Relaxed structures from a DFT study of interstitial Au at the 30° Shockley partial in Si (Fd-3m)

They can include metastable forms and reference structures, such as a clean host or a free molecule. Learned potentials proposed many of the starting structures, and made any amorphous part.

The defect in the dipole's cell (AuSi576, charge -1), relaxed in r2SCAN:
577
Lattice="20.5541 -18.8822 0.9265 19.5229 18.8822 -0.7957 0 0 15.3992" pbc="T T T"
Si 11.992 9.03 -0.316
Si 27.567 9.822 -0.267
Si 16.499 5.889 -0.151
Si 25.383 6.669 -0.179
Si 25.361 9.018 -0.186
Si 14.232 9.812 -0.199
Si 14.257 12.179 -0.175
Si 16.55 3.532 -0.086
Si 23.227 3.528 -0.076
Si 23.172 5.881 -0.128
Si 18.725 6.668 -0.124
Si 18.705 9.025 -0.138
Si 20.929 9.807 -0.135
Si 20.938 12.164 -0.105
Si 23.158 12.949 -0.132
Si 16.499 12.956 -0.112
Si 23.193 15.306 -0.065
Si 21.018 2.74 -0.049
Si 16.56 15.316 -0.038
Si 18.803 16.107 -0.014
Si 12.379 -0.411 0.14
Si 18.913 -0.398 0.079
Si 14.55 0.389 0.067
Si 21.117 0.386 0.058
Si 25.754 -2.748 0.242
Si 12.422 -2.779 0.265
Si 28.082 -6.672 0.403
Si 10.287 -6.036 0.434
Si 10.284 -3.728 0.435
Si 30.324 -3.462 0.443
Si 30.316 -5.859 0.525
Si 8.047 -6.728 0.554
Si 5.877 -2.772 0.67
Si 32.591 -2.726 0.838
Si 5.953 -0.391 0.848
Si 3.789 0.41 0.941
Si 39.558 -0.407 1.071
Si 37.369 0.396 1.124
Si 4.064 2.765 1.162
Si 6.332 3.531 1.243
Si 32.821 -0.376 1.278
Si 6.377 5.895 1.319
Si 33.116 3.6 1.436
Si 33.132 5.939 1.478
Si 8.626 6.649 1.519
Si 28.702 6.709 1.602
Si 28.688 9.049 1.627
Si 10.879 9.834 1.588
Si 9.186 -0.625 1.716
Si 10.95 2.695 1.68
Si 30.909 2.852 1.654
Si 13.136 5.88 1.682
Si 26.505 5.891 1.733
Si 15.356 9.03 1.739
Si 24.253 9.799 1.748
Si 24.351 2.742 1.848
Si 13.173 3.517 1.762
Si 26.552 3.537 1.781
Si 19.842 5.881 1.81
Si 15.367 6.669 1.759
Si 22.059 6.664 1.798
Si 22.037 9.017 1.786
Si 17.588 9.811 1.784
Si 24.253 12.148 1.774
Si 17.606 12.17 1.815
Si 19.836 12.954 1.83
Si 28.846 -0.383 1.92
Si 24.468 0.387 1.94
Si 17.679 2.744 1.862
Si 19.896 3.526 1.865
Si 19.889 15.311 1.903
Si 22.114 16.108 1.884
Si 15.595 -0.401 2.04
Si 22.265 -0.401 1.978
Si 11.246 0.368 2.036
Si 17.8 0.391 2.002
Si 17.963 -16.115 2.096
Si 20.188 -15.319 2.078
Si 20.239 -12.962 2.15
Si 20.177 -3.536 2.111
Si 15.724 -2.755 2.127
Si 22.393 -2.754 2.115
Si 15.82 -12.16 2.203
Si 22.469 -12.178 2.167
Si 15.82 -9.811 2.228
Si 22.486 -9.818 2.196
Si 18.036 -9.027 2.191
Si 24.718 -9.039 2.243
Si 18.014 -6.674 2.178
Si 24.709 -6.677 2.222
Si 13.569 -5.907 2.241
Si 20.231 -5.891 2.168
Si 13.526 -3.554 2.191
Si 26.905 -3.525 2.211
Si 11.386 -9.068 2.346
Si 26.94 -5.889 2.299
Si 9.169 -2.884 2.326
Si 29.13 -2.709 2.297
Si 30.899 0.601 2.31
Si 29.201 -9.852 2.403
Si 11.374 -6.73 2.369
Si 31.456 -6.672 2.473
Si 6.941 -5.956 2.497
Si 6.961 -3.617 2.545
Si 33.703 -5.912 2.673
Si 33.762 -3.549 2.743
Si 7.257 0.366 2.697
Si 36.021 -2.773 2.827
Si 2.722 -0.406 2.86
Si 0.534 0.399 2.913
Si 36.293 -0.417 3.042
Si 34.136 0.403 3.142
Si 7.478 2.707 3.151
Si 34.207 2.774 3.319
Si 32.026 6.714 3.422
Si 9.748 3.434 3.537
Si 29.795 3.71 3.539
Si 9.753 5.825 3.479
Si 29.786 6.02 3.541
Si 11.994 9.025 3.539
Si 11.99 6.646 3.583
Si 27.58 9.811 3.578
Si 14.317 2.736 3.728
Si 27.656 2.76 3.709
Si 16.493 5.884 3.7
Si 23.181 5.882 3.72
Si 18.72 6.666 3.726
Si 25.393 6.672 3.666
Si 18.705 9.024 3.711
Si 25.367 9.023 3.661
Si 14.233 9.81 3.656
Si 20.929 9.808 3.714
Si 14.254 12.178 3.682
Si 20.944 12.165 3.743
Si 16.495 12.956 3.744
Si 23.167 12.952 3.715
Si 27.704 0.391 3.825
Si 21.026 2.742 3.799
Si 16.543 3.526 3.766
Si 23.235 3.528 3.771
Si 16.556 15.316 3.822
Si 23.216 15.31 3.78
Si 18.795 16.106 3.845
Si 18.952 -0.396 3.919
Si 25.528 -0.398 3.908
Si 14.437 0.386 3.947
Si 21.154 0.388 3.898
Si 21.276 -16.115 3.996
Si 16.888 -15.307 4.046
Si 23.518 -15.32 4.021
Si 19.054 -2.75 4.025
Si 12.225 -0.429 4.046
Si 16.92 -12.953 4.11
Si 23.576 -12.961 4.095
Si 19.139 -12.168 4.084
Si 19.146 -9.813 4.113
Si 21.369 -9.031 4.118
Si 21.351 -6.675 4.103
Si 16.901 -5.892 4.104
Si 23.576 -5.896 4.13
Si 16.847 -3.54 4.051
Si 23.526 -3.54 4.063
Si 12.414 -2.775 4.121
Si 25.746 -2.746 4.1
Si 25.818 -12.185 4.161
Si 12.507 -9.837 4.242
Si 25.845 -9.817 4.183
Si 14.712 -9.03 4.163
Si 14.692 -6.681 4.154
Si 28.085 -9.036 4.3
Si 28.095 -6.656 4.251
Si 10.244 -5.916 4.29
Si 10.224 -3.555 4.298
Si 30.348 -3.449 4.284
Si 8.044 -6.726 4.403
Si 30.335 -5.839 4.353
Si 5.919 -2.791 4.513
Si 6.135 -0.429 4.636
Si 32.636 -2.729 4.653
Si 3.929 0.392 4.745
Si 30.933 0.628 4.754
Si 32.99 -0.396 5.028
Si 39.503 -0.407 4.959
Si 37.311 0.394 5.018
Si 4.084 2.757 5.002
Si 6.347 3.521 5.077
Si 6.386 5.89 5.16
Si 33.134 3.621 5.258
Si 33.139 5.956 5.326
Si 30.931 2.88 5.382
Si 8.632 6.649 5.364
Si 10.876 9.845 5.433
Si 10.922 2.68 5.545
Si 13.128 5.866 5.537
Si 28.692 6.729 5.498
Si 28.684 9.063 5.5
Si 13.159 3.5 5.617
Si 26.543 3.544 5.631
Si 26.498 5.898 5.589
Si 15.362 6.659 5.612
Si 22.061 6.664 5.643
Si 15.356 9.021 5.589
Si 22.036 9.016 5.634
Si 17.589 9.806 5.634
Si 24.251 9.8 5.595
Si 24.249 12.147 5.627
Si 28.981 -0.355 5.694
Si 17.683 2.745 5.707
Si 24.344 2.745 5.705
Si 19.899 3.528 5.712
Si 19.844 5.882 5.656
Si 17.61 12.166 5.662
Si 19.841 12.952 5.677
Si 19.899 15.31 5.748
Si 22.127 16.108 5.726
Si 15.628 -0.401 5.845
Si 17.823 0.392 5.822
Si 24.443 0.391 5.827
Si 20.184 -15.318 5.936
Si 22.246 -0.4 5.852
Si 17.957 -16.117 5.954
Si 20.236 -12.96 6.003
Si 15.827 -12.152 6.049
Si 22.466 -12.172 6.02
Si 22.488 -9.812 6.047
Si 18.038 -9.024 6.043
Si 18.014 -6.672 6.033
Si 20.23 -5.89 6.021
Si 13.532 -3.557 6.039
Si 20.174 -3.535 5.963
Si 15.728 -2.755 5.968
Si 22.39 -2.753 5.968
Si 11.089 0.348 5.987
Si 15.823 -9.805 6.079
Si 24.722 -9.031 6.095
Si 24.717 -6.667 6.071
Si 13.574 -5.909 6.083
Si 26.952 -5.875 6.147
Si 26.92 -3.507 6.06
Si 29.159 -2.687 6.134
Si 11.386 -9.068 6.171
Si 11.378 -6.732 6.17
Si 29.202 -9.849 6.252
Si 31.446 -6.653 6.322
Si 9.144 -2.874 6.305
Si 6.936 -5.959 6.352
Si 6.944 -3.622 6.424
Si 33.692 -5.894 6.523
Si 33.729 -3.525 6.602
Si 35.995 -2.764 6.678
Si 2.784 -0.405 6.657
Si 0.592 0.398 6.722
Si 7.094 0.395 6.65
Si 36.164 -0.4 6.929
Si 9.143 -0.622 6.961
Si 33.958 0.417 7.035
Si 7.449 2.725 7.021
Si 34.16 2.781 7.165
Si 9.746 5.832 7.332
Si 32.028 6.721 7.272
Si 9.733 3.443 7.393
Si 29.842 3.574 7.37
Si 29.822 5.925 7.381
Si 11.985 6.651 7.431
Si 11.992 9.031 7.385
Si 27.565 9.827 7.432
Si 25.379 6.677 7.515
Si 25.36 9.024 7.51
Si 14.232 9.813 7.5
Si 14.256 12.181 7.524
Si 27.845 0.419 7.632
Si 14.331 2.735 7.575
Si 21.017 2.742 7.649
Si 27.659 2.769 7.551
Si 16.551 3.531 7.615
Si 23.225 3.53 7.622
Si 16.5 5.887 7.55
Si 23.171 5.883 7.571
Si 18.725 6.668 7.576
Si 18.706 9.025 7.562
Si 20.931 9.806 7.565
Si 20.939 12.163 7.595
Si 23.159 12.949 7.568
Si 16.499 12.955 7.587
Si 23.197 15.305 7.635
Si 25.632 -0.391 7.728
Si 16.557 15.315 7.662
Si 18.801 16.107 7.685
Si 21.291 -16.115 7.839
Si 12.379 -0.412 7.839
Si 18.909 -0.398 7.777
Si 14.55 0.388 7.767
Si 21.113 0.388 7.755
Si 16.862 -15.319 7.898
Si 23.531 -15.322 7.862
Si 23.582 -12.962 7.939
Si 19.131 -12.173 7.936
Si 16.838 -3.537 7.902
Si 23.532 -3.532 7.91
Si 19.044 -2.75 7.875
Si 25.758 -2.742 7.948
Si 16.909 -12.96 7.962
Si 25.824 -12.191 8.005
Si 19.146 -9.816 7.963
Si 25.846 -9.821 8.03
Si 14.706 -9.031 8.014
Si 21.37 -9.03 7.968
Si 14.681 -6.682 8.007
Si 21.356 -6.673 7.952
Si 16.892 -5.891 7.956
Si 23.582 -5.89 7.98
Si 12.422 -2.779 7.965
Si 12.492 -9.816 8.094
Si 28.085 -9.036 8.149
Si 28.089 -6.654 8.105
Si 10.288 -6.036 8.134
Si 10.284 -3.727 8.135
Si 30.327 -3.436 8.149
Si 30.324 -5.829 8.209
Si 8.047 -6.725 8.254
Si 5.88 -2.774 8.371
Si 32.601 -2.713 8.531
Si 5.957 -0.392 8.548
Si 3.794 0.41 8.64
Si 39.556 -0.407 8.766
Si 37.365 0.396 8.818
Si 4.066 2.765 8.862
Si 6.333 3.532 8.943
Si 32.832 -0.37 8.968
Si 6.378 5.896 9.019
Si 33.116 3.609 9.13
Si 33.133 5.947 9.176
Si 8.626 6.651 9.218
Si 30.9 2.894 9.327
Si 28.696 6.725 9.307
Si 28.685 9.06 9.33
Si 10.876 9.845 9.282
Si 9.187 -0.625 9.417
Si 10.95 2.694 9.38
Si 13.136 5.88 9.381
Si 26.499 5.906 9.427
Si 15.356 9.032 9.438
Si 24.253 9.8 9.448
Si 24.348 2.746 9.546
Si 13.174 3.517 9.461
Si 26.542 3.557 9.474
Si 19.842 5.881 9.509
Si 15.367 6.669 9.459
Si 22.06 6.664 9.498
Si 22.037 9.017 9.486
Si 17.589 9.811 9.484
Si 24.253 12.149 9.474
Si 17.605 12.17 9.514
Si 19.836 12.954 9.529
Si 28.832 -0.362 9.637
Si 24.469 0.39 9.633
Si 17.68 2.743 9.562
Si 19.897 3.527 9.565
Si 19.887 15.311 9.602
Si 22.114 16.107 9.583
Si 15.595 -0.401 9.74
Si 22.265 -0.399 9.67
Si 11.246 0.368 9.736
Si 17.799 0.39 9.701
Si 17.964 -16.117 9.794
Si 20.19 -15.319 9.777
Si 20.24 -12.962 9.849
Si 20.174 -3.534 9.808
Si 15.724 -2.754 9.826
Si 22.389 -2.752 9.811
Si 15.821 -12.157 9.902
Si 22.469 -12.177 9.867
Si 15.821 -9.808 9.927
Si 22.487 -9.817 9.896
Si 18.037 -9.025 9.891
Si 24.72 -9.036 9.944
Si 18.015 -6.673 9.878
Si 24.711 -6.673 9.922
Si 13.57 -5.906 9.942
Si 20.232 -5.889 9.868
Si 13.526 -3.553 9.891
Si 26.902 -3.517 9.917
Si 30.9 0.639 9.905
Si 11.386 -9.064 10.048
Si 26.942 -5.882 10.003
Si 9.171 -2.885 10.027
Si 29.126 -2.691 10.007
Si 29.201 -9.848 10.103
Si 11.374 -6.727 10.07
Si 31.447 -6.654 10.171
Si 6.942 -5.957 10.199
Si 6.962 -3.618 10.246
Si 33.697 -5.899 10.366
Si 33.734 -3.533 10.449
Si 7.259 0.366 10.397
Si 36.007 -2.772 10.52
Si 2.723 -0.406 10.556
Si 0.535 0.399 10.607
Si 36.287 -0.416 10.734
Si 34.121 0.379 10.829
Si 7.478 2.707 10.85
Si 34.196 2.758 11.005
Si 32.027 6.713 11.122
Si 9.748 3.434 11.236
Si 29.791 3.715 11.23
Si 9.753 5.826 11.177
Si 29.785 6.023 11.238
Si 11.992 9.031 11.235
Si 11.988 6.65 11.278
Si 27.581 9.81 11.285
Si 14.318 2.736 11.428
Si 27.643 2.786 11.395
Si 16.494 5.884 11.4
Si 23.181 5.882 11.42
Si 18.72 6.666 11.426
Si 25.392 6.676 11.367
Si 18.705 9.024 11.411
Si 25.367 9.025 11.362
Si 14.23 9.817 11.352
Si 20.93 9.808 11.414
Si 14.248 12.186 11.38
Si 20.944 12.165 11.443
Si 16.492 12.956 11.442
Si 23.167 12.951 11.416
Si 27.678 0.431 11.517
Si 21.026 2.742 11.498
Si 16.543 3.526 11.466
Si 23.234 3.528 11.471
Si 16.545 15.316 11.52
Si 23.215 15.309 11.48
Si 18.787 16.107 11.54
Si 18.953 -0.396 11.616
Si 25.516 -0.394 11.6
Si 14.438 0.386 11.648
Si 21.155 0.389 11.594
Si 21.276 -16.115 11.695
Si 16.879 -15.316 11.741
Si 23.518 -15.321 11.72
Si 19.055 -2.75 11.724
Si 12.226 -0.429 11.746
Si 16.916 -12.96 11.809
Si 23.576 -12.961 11.794
Si 19.135 -12.172 11.783
Si 19.144 -9.816 11.812
Si 21.368 -9.032 11.817
Si 21.35 -6.675 11.801
Si 16.902 -5.893 11.804
Si 23.575 -5.895 11.83
Si 16.848 -3.54 11.751
Si 23.518 -3.537 11.757
Si 12.415 -2.775 11.822
Si 25.733 -2.74 11.798
Si 25.818 -12.186 11.86
Si 12.508 -9.837 11.943
Si 25.844 -9.818 11.882
Si 14.712 -9.03 11.863
Si 14.692 -6.681 11.854
Si 28.083 -9.035 12
Si 28.092 -6.655 11.955
Si 10.244 -5.915 11.992
Si 10.225 -3.555 12
Si 30.333 -3.445 11.993
Si 8.045 -6.726 12.107
Si 30.33 -5.833 12.059
Si 5.919 -2.792 12.213
Si 6.133 -0.429 12.336
Si 30.93 0.608 12.346
Si 32.617 -2.723 12.374
Si 3.926 0.392 12.444
Si 39.503 -0.407 12.65
Si 32.971 -0.399 12.74
Si 37.314 0.396 12.71
Si 4.083 2.756 12.701
Si 6.346 3.521 12.776
Si 6.385 5.889 12.86
Si 33.13 3.601 12.953
Si 33.137 5.94 13.023
Si 30.929 2.845 13.054
Si 8.631 6.648 13.063
Si 10.875 9.845 13.131
Si 10.922 2.681 13.245
Si 13.126 5.87 13.234
Si 28.698 6.714 13.205
Si 28.688 9.052 13.204
Si 13.158 3.502 13.316
Si 26.541 3.548 13.331
Si 26.498 5.899 13.29
Si 15.361 6.662 13.309
Si 22.061 6.663 13.344
Si 15.354 9.025 13.286
Si 22.036 9.016 13.335
Si 17.588 9.807 13.333
Si 24.252 9.797 13.298
Si 24.248 12.145 13.329
Si 28.978 -0.357 13.376
Si 17.684 2.745 13.407
Si 24.344 2.745 13.405
Si 19.9 3.527 13.412
Si 19.844 5.882 13.356
Si 17.608 12.167 13.361
Si 19.839 12.953 13.376
Si 19.894 15.311 13.444
Si 22.123 16.108 13.423
Si 15.631 -0.401 13.545
Si 22.242 -0.402 13.549
Si 17.826 0.392 13.522
Si 24.436 0.39 13.524
Si 20.18 -15.319 13.633
Si 17.953 -16.117 13.652
Si 20.234 -12.962 13.702
Si 15.823 -12.159 13.748
Si 22.463 -12.175 13.719
Si 22.484 -9.816 13.746
Si 18.036 -9.027 13.742
Si 18.013 -6.674 13.732
Si 20.229 -5.891 13.72
Si 13.533 -3.557 13.74
Si 20.174 -3.537 13.662
Si 26.902 -3.519 13.747
Si 15.73 -2.755 13.668
Si 22.389 -2.755 13.667
Si 11.089 0.349 13.686
Si 15.821 -9.81 13.778
Si 24.717 -9.036 13.794
Si 24.712 -6.674 13.771
Si 13.575 -5.91 13.784
Si 29.139 -2.7 13.84
Si 11.387 -9.071 13.872
Si 11.378 -6.734 13.871
Si 26.943 -5.885 13.851
Si 29.202 -9.851 13.951
Si 31.442 -6.656 14.03
Si 9.143 -2.874 14.005
Si 6.935 -5.959 14.054
Si 6.943 -3.622 14.124
Si 33.69 -5.893 14.228
Si 33.728 -3.526 14.312
Si 35.993 -2.763 14.381
Si 2.779 -0.404 14.356
Si 0.586 0.398 14.421
Si 7.092 0.395 14.35
Si 36.184 -0.399 14.625
Si 9.142 -0.621 14.66
Si 33.982 0.413 14.747
Si 7.448 2.725 14.72
Au 30.955 -0.833 14.929
Si 34.16 2.777 14.867
Si 9.746 5.832 15.031
Si 32.027 6.707 14.97
Si 9.732 3.443 15.092
Si 29.854 3.515 15.072
Si 29.831 5.883 15.082
Si 11.984 6.651 15.13
Si 27.655 2.754 15.247
Si 27.818 0.407 15.316
Si 14.331 2.736 15.274
Si 25.61 -0.396 15.428
Si 21.287 -16.116 15.538
Si 16.86 -15.319 15.597
Si 23.527 -15.325 15.561
Si 23.579 -12.966 15.638
Si 19.13 -12.174 15.635
Si 16.84 -3.539 15.603
Si 23.53 -3.536 15.61
Si 19.047 -2.752 15.576
Si 16.909 -12.962 15.661
Si 25.82 -12.196 15.705
Si 19.145 -9.817 15.663
Si 25.841 -9.829 15.729
Si 14.705 -9.037 15.713
Si 21.368 -9.033 15.668
Si 14.681 -6.686 15.707
Si 21.354 -6.675 15.651
Si 16.891 -5.893 15.655
Si 23.58 -5.894 15.679
Si 12.491 -9.827 15.792
Si 28.078 -9.046 15.848
